Calculations on interstitial Si in MgAl2O4 spinel in Fd-3m with r²SCAN yield a r_min(Si–O), charge state q = +2 of 1.68 Å, a r_min(Si–O), charge state q = 0 of 1.66 Å, a r_min(Si–O), charge state q = -1 of 1.69 Å and a r_min(Si–O), charge state q = -2 of 1.75 Å.